Calculated properties

crystal  functional  remark  AR [fΩ m²]  mean electron reflection probability [%]  Landauer–Büttiker conductance per unit area [×10¹⁵ S/m²]
the Σ7 (41-50)[0001] symmetric tilt grain boundary in hcp Hf  LAK + Landauer transport  the same calculation in r2SCAN missed its lab check; may include another fault beside the boundary; a lower structure may exist; may depend on the cell's size; the boundary is a wide layer  4.70  70.4  0.1498
[12̄10] symmetric tilt grain boundary with boundary plane (101̄6) in hcp Zr  PBEsol + Landauer transport  the same calculation in r2SCAN missed its lab check; the boundary changed form in its last relaxation  2.46  61.1  0.2483